First-principles data

* BiF<sub>3</sub> (R-3, rhombohedral): r2SCAN+rVV10 static dielectric constant κ 13.7
* Ca<sub>2</sub>AsI (R-3m, rhombohedral), temperature: 300, doping: 19: DFT-r2SCAN transport effective mass at an electron density of 10¹⁹ cm⁻³ and 300 K 0.42 m₀, Fermi surface complexity factor at an electron concentration of 10¹⁹ cm⁻³ and 300 K 3.9, n-type PF_max (best axis, 300 K, τ = 10 fs) 11.0 μW/(cm K²), conductivity effective mass m*<sub>c</sub> for 10¹⁹ cm⁻³ p-type doping at room temperature 1.14 m₀, N<sub>v</sub>*K* for 10¹⁹ holes/cm³ at room temperature 0.70, (S²σ)_max for hole doping along the highest-PF axis (CRTA, τ = 10 fs, T = 300 K) 5.6 μW/(cm K²)